Calculated properties

Crystal; Symmetry; Functional; Result
Sn3Pb4S6Se; Cm; PET-OMAD-S (machine-learned potential); "Hill shear modulus 24.41 GPa; E_Hill 63.12 GPa; Poisson's ratio from the Hill-averaged bulk and shear moduli 0.293; isotropic aggregate V_P 3.488 km s⁻¹; v_t (polycrystal) 1.887 km s⁻¹; Debye temperature from elastic wave velocities 213.9 K"
NiCo4; I4/mmm; PET-OMat-S (machine-learned potential); "Hill shear modulus 96.38 GPa; E_Hill 243.1 GPa; C11 335.8 GPa; C12 46.60 GPa; C13 130.3 GPa; C33 240.9 GPa"